Calculated properties

We ran LAK on r2SCAN geometries on Sc-doped β-Ga2O3 (C2/m, 8.33% of Ga sites substituted, 3.2×10²¹ cm⁻³) (ordered neutral dopants, site CN = 6 (O neighbors), undoped-host lattice (r2SCAN), w/o SOC) (remark: not checked against measurements) and found that its number of free charge carriers in the host bands per impurity atom is 0.00.
We ran ωB97X-D3(BJ) on gaseous FeF(CO)⁺ (quintet, cation of: carbonylfluoroiron) and found that its Fe-F internuclear distance is 1.702 angstrom, its Fe-C internuclear distance is 2.177 angstrom and its angle C-Fe-F is 179 degrees.
We ran optB88-vdW//rev-vdW-DF2 on the reaction CH3CCHC(CH3)O* → CH3CCHC(CH2)O* + H* on Co/Si-terminated CoSi(100) (remark: the same calculation in rev-vdW-DF2 missed its lab check) and found that its intrinsic activation energy of the surface step, from the adsorbed reactant is 0.60 eV.
We ran HSE06 on S on O's site in rutile SnO2 (space group P42/mnm) (with the pure elements as reservoirs) (remark: not checked against measurements) and found that its formation energy with the Fermi level at midgap is 4.18 eV, its thermodynamically stable charge state at E_F = E_VBM + E_g/2 is 0.00 e, its formation energy at the VBM for charge state +4 is -1.14 eV and its formation energy at the VBM for charge state 0 is 4.18 eV.
When the band of the Si-O stretch of OH bonded to Si (mixed with the motion of the slab's own bonds; the lower in wavenumber of 2 such; one mode per cell) at the reacting site before the step O-H* + O-SiMe2(NMe2)* → (O)2SiMe2* + HNMe2 (earlier: SiMe2(NMe2)2 binds at O-H and loses NMe2 as HNMe2) on amorphous SiO2 with 4.1 OH per nm² (1.5 nm² cell) is calculated with PBEsol (remark: one small patch, and a learned potential made the glass), the average length of the bonds undergoing the stretching vibration is 1.643 angstrom.
We ran ωB97M-V/C-PCM//B3LYP-D4 on F⁻-induced Ge–Si bond scission in the SiGe model cluster Ge(OH)2F-SiH3 in water (extra explicit waters: 3, etchant: 1 M, mechanism: associative, path: alternative to the lowest found) (remark: this method missed its lab check; ωB97M-V's barriers for Ge and SiGe are far above those from measured etch rates) and found that its free energy of activation ΔG_act (25 °C, max. rise from reactants or any prior minimum) is 152.2 kJ/mol.
We ran r2SCAN on an O atom (bonded to 2 Ga and 1 Zn; 2.97 Å from the defect) at interstitial H (charge +1; as a hydroxyl; nearest metals In at 2.6 Å, Ga at 2.6 Å, In at 2.8 Å, In at 3.1 Å and In at 3.1 Å) in a-InGaZnO (In:Ga:Zn = 3:2:1) (remark: such values missed their lab check; a learned potential made the glass; includes a lasting rearrangement of the glass) and found that its NQCC C_Q for ¹⁷O is 4.43 MHz and its EFG tensor asymmetry is 0.84.
When the gas-phase dissociation Ta(NtBu)F3 → Ta(NtBu)F2 + F is calculated with PBE0-D3(BJ)//ωB97X-D3(BJ) (remark: not checked against measurements), the bond dissociation energy at 0 K is 6.37 eV.
When the uncharged aqueous species [SiF4(H2O)2] (geometry: octahedral, multiplicity: 1) is calculated with B3LYP-D4/C-PCM with 12 explicit outer waters, the mean Si–F bond distance is 1.684 angstrom, the average Si–OH₂ bond length is 1.839 angstrom, the number of H-bonds donated to outer-shell waters is 4 and the number of H-bonds accepted by the solute from the outer waters is 4.
When a 3-layer stack of InSe in AbbA BccB AbbA stacking (stacking listed bottom to top, anions in uppercase, symmetric dual-gate doping, electronic temperature 300 K, fixed atomic positions, step = top minus bottom vacuum potential, both extrapolated to the midplane between the outermost atoms) is calculated with rev-vdW-DF2 (remark: the same calculation in r2SCAN+rVV10 missed its lab check), the potential step at an electron density of 3×10¹³ cm⁻² is 0.0 mV.
We ran r2SCAN+rVV10 on tetragonal P42/nmc ZrO2 with In substituting 6.25% of the cation sites and charge-compensating vacancies on 1.56% of the O sites (epitaxially strained to the (111) plane of the polar phase at +2% biaxial strain, in its own lowest-energy orientation, single Zr30In2O63 SQS) (remark: the tetragonal cell is distorted, and is tetragonal only on average) and found that its Q_Bader(In), mean is 1.99 e, its Q_Bader(Zr), mean is 2.69 e and its Q_Bader(O), mean is -1.34 e.
We ran G0W0 from r2SCAN + r2SCAN relaxation energies on Cu substituting for Ga (CuGa) in alpha-Ga2O3 (remark: less sure for a partly filled d or f shell; the carriers may be the host's own; a charge may not be stable; the host's gap may be too narrow; a doubtful quasiparticle; not converged with the cell's size; not checked against measurements) and found that its ε(+2/+1) − E_v is 0.63 eV.
When the reaction Si-CH3 + H2O → Si-OH + CH4 of one molecule with one Si-CH3 bond in non-crystalline SiCN hydrogenated to 39 at.% H (cell formula Si36N22C28H54) (single site chosen for a low-energy product: bond length 1.85 Å, Si under attack with 2 N and 2 C neighbors, departing C with 3 H and 1 Si neighbors and angles to the bond of 108°, 110° and 114°) is calculated with PBE0-D3(BJ) on r2SCAN+rVV10 geometries (remark: the same calculation in r2SCAN+rVV10 missed its lab check on reaction energies; the glass is a bond-switching model), the reaction energy (relative to the gas-phase molecule and pristine glass, by-product in the gas phase, negative if exothermic) is -1.56 eV.
When an O atom (bonded to 1 In, 1 Ga and 1 Zn; to 1 In and 2 Ga without the defect; 3.03 Å from the defect) at interstitial H (charge -1; as H on metal; nearest metals Zn at 1.5 Å, Ga at 2.1 Å, In at 3.3 Å, Zn at 3.4 Å and Ga at 3.5 Å) in a-InGaZnO (In:Ga:Zn = 1:2:1) is calculated with LAK on r2SCAN geometries (remark: such values missed their lab check; a learned potential made the glass; usually not the lowest form at this charge; includes a lasting rearrangement of the glass), the NQCC C_Q for ¹⁷O is -3.69 MHz.
We ran a collision-limit estimate on ωB97M(2)//PBE0-D3(BJ) on the gas-phase reaction SnMe3(OiPr) → SnMe2(OiPr) + Me (remark: not checked against measurements) and found that its maximum possible log10 k∞ at 200 °C, k∞ in s⁻¹ is -13.8, its maximum possible log10 k∞ at 300 °C, k∞ in s⁻¹ is -8.2 and its maximum possible log10 k∞ at 400 °C, k∞ in s⁻¹ is -4.2.
We ran r2SCAN ΔSCF on r2SCAN+rVV10 geometries on an O atom (bonded to Ru, and to Ir of the surface; one of 3 alike) of intact adsorbed RuO4 on clean (111) surface of iridium (at a coverage of 0.98/nm²) (remark: its lab check passed, but had no case like this; at best metastable, as a reacted form is lower) and found that its O 1s core-level binding energy relative to E_F (calibrated against one experimental peak) is 529.02 eV.
When cleavage through a sheet of interstitial H in the (110) plane of Cu (space group Fm-3m) (2.77 H atoms/nm² (1 per 4 primitive surface cells), charge-neutral supercell, cleaved between atomic layers 1.26 Å apart, H on the relaxed cleavage surface) is calculated with r2SCAN, the work function (of the face with H) is 4.74 eV.
When Sc3PbB (space group Pm-3m) (r2SCAN-optimized geometry) is calculated with HSE06, the v_F (Fermi-surface average) is 2.91 ×10⁵ m/s.
When the reaction Al(CH3)ClF* → AlClF* + CH3* on Al/Ir-terminated IrAl(110) is calculated with optB88-vdW//rev-vdW-DF2 (remark: the same calculation in rev-vdW-DF2 missed its lab check; an earlier saddle may be higher), the intrinsic activation energy of the surface step, from the adsorbed reactant is 0.40 eV and the TS energy vs. gas-phase reactant is -1.68 eV.
We ran r2SCAN on Si substituting for Sc at the Σ3 (112)[1-10] symmetric tilt grain boundary in L12 Al3Sc (one solute atom per 1.64 nm²) (remark: not checked against measurements) and found that its solute segregation energy to the energetically preferred site from a substitutional site in bulk Al3Sc (negative if bound) is -2.17 eV.
We ran rev-vdW-DF2 on SiClN(CH3)2 on tetragonal WSi2(112) with Si termination (remark: this method missed its lab check) and found that its formation energy w.r.t. CH4(g), NH3(g), SiH4(g), HCl(g) and H2(g) is -0.57 eV.
We ran rev-vdW-DF2 on the reaction Ni(PF3)4* → Ni(PF3)3* + PF3* on Al/Ni-terminated NiAl(110) precovered with 4.9 Al(CH3) per nm² (surface cell area 1.64 nm²) (remark: this method missed its lab check on clean surfaces' barriers; only an estimate, as no saddle converged) and found that its intrinsic activation energy of the surface step, from the adsorbed reactant is 0.76 eV and its activation energy of the reverse reaction from the separately adsorbed products is 1.79 eV.
We ran transition-state theory on r2SCAN+rVV10 (no better than guessing on published processes) on the initial uptake of MoO2Cl2 with no inhibitor on bare cubic TaN(100), distorted versus amorphous HfO2 with 6.7 OH per nm² (precursor pressure of 10 Pa) (remark: this method missed its lab check on sticking probabilities; first steps on ideal surfaces, not a film's selectivity; one patch of a glass that a learned potential made; this approach missed its lab check on selectivity; uptake on TaN(100) may be too high) and found that its base-10 logarithm of the TaN(100)-to-HfO2 uptake rate ratio at 250 °C is 0.0, its base-10 logarithm of the TaN(100)-to-HfO2 uptake rate ratio at 400 °C is 0.0 and its base-10 logarithm of the TaN(100)-to-HfO2 uptake rate ratio at 550 °C is 0.0.
When N substituting for O (NO) in zircon-type HfSiO4 (lowest formation energy configuration for each q) is calculated with DD-r2SCAN (remark: not checked against measurements), the ε(0/-1) − E_v is 3.49 eV, the pressure coefficient of the (0/-1) charge transition level with respect to the valence band edge is 4 meV/GPa and the pressure coefficient of the depth of the (0/-1) charge transition level below the conduction band edge is 21 meV/GPa.